Computed values

According to rev-vdW-DF2, SiH₃N(CH₃)₂/Mo₅Si₃(110) (Si-terminated) (remark: some starts fell apart, so it may be short-lived) has a shortest Si-Mo distance (adsorbate Si, surface Mo) of 2.52 Å, a shortest H-Mo distance (adsorbate H, surface Mo) of 1.77 Å, a longest C–N bond in the adsorbed species of 1.46 Å, a d_N–Si of the adsorbed species of 1.73 Å and a longest Si–H bond in the adsorbed species of 1.77 Å.

According to rev-vdW-DF2, Si adatom on Mo(110) precovered with 12.5 C atoms per nm² (simulation cell of 1.12 nm² in the surface plane) (remark: the surface itself rearranges; the layer rearranges into a lower form than its reference; the layer has a lower arrangement that the search missed; may include a further rebuilding of the surface) has a shortest Si-Mo distance (adsorbate Si, surface Mo) of 2.43 Å.

According to rev-vdW-DF2, the SiClOH adsorbate on a Mo/Si-terminated (110) slab of tetragonal MoSi₂ has a shortest Si-Mo distance (adsorbate Si, surface Mo) of 2.37 Å, a d_O–H of the adsorbed species of 0.97 Å, a d_O–Si of the adsorbed species of 1.65 Å and a d_Si–Cl of the adsorbed species of 2.11 Å.

According to rev-vdW-DF2, SiBrI₂/Mo₃Si(110) (Si-terminated) has a shortest Si-Mo distance (adsorbate Si, surface Mo) of 2.47 Å, a shortest I-Mo distance (adsorbate I, surface Mo) of 2.96 Å, a d_Br–Si of the adsorbed species of 2.27 Å and a d_Si–I of the adsorbed species of 2.68 Å.